Calculated properties

| crystal | space group | system | method | result |
|---|---|---|---|---|
| AgBi2O3F | P21/m | Ca substituting for Ag, 1 in 4 | GGA-PBEsol | ΔE_sub -3.9 eV |
| tetragonal Nb3B2 | P4/mbm, #127 | point defect Mg_Nb (12-fold site), 1 of 18 replaced | WC | density of states N(E) averaged over approximately E_F ± 0.4 eV 0.357 states/eV per atom |